Calculated properties

* orthorhombic hafnium dioxide [Pca21], substitutional Ta on the Hf site neighboring substitutional N on the O site, most stable geometry for each charge state: HSE06 (remark: not checked against measurements) transition level above valence band (0/-1) 5.07 eV, pressure coefficient of the transition level's height above the valence band (0/-1) 20 meV/GPa, pressure coefficient of the transition level's depth below the conduction band (0/-1) -11 meV/GPa
* diamond cubic Si [Fd-3m], Pt on Si's site next to interstitial H, in its lowest form at each charge: r2SCAN transition level above valence band (+1/0) 0.17 eV, pressure coefficient of the transition level's height above the valence band (+1/0) 0 meV/GPa, pressure coefficient of the transition level's depth below the conduction band (+1/0) -18 meV/GPa
* MgZn7Se8 [F-43m], Er on Mg's site, an ordered alloy: r2SCAN with HSE06 band edges + a hydrogenic model with r2SCAN's band mass (remark: the host's gap may be too narrow; this method missed its lab check; 4f levels left out) transition level above valence band (+1/0) 2.47 eV, transition level below conduction band (+1/0) 0.02 eV
* an extra Ag atom in amorphous Ga2O3, mean over cells' lowest sites: r2SCAN (remark: not checked against measurements; a learned potential made the glass) transition level above valence band (+2/+1) 0.34 eV